Crystal	Symmetry	System	Functional	Remark	Result
InAlAsSb	R3m	on the lattice of InGaAsSb	DFT (PBE)	without LO-TO splitting	highest phonon wavenumber at q = 0 (without LO–TO splitting) 331 cm-1
CoRu	P4/nmm	-	DFT (r2SCAN)	-	calculated band-gap energy 0.00 eV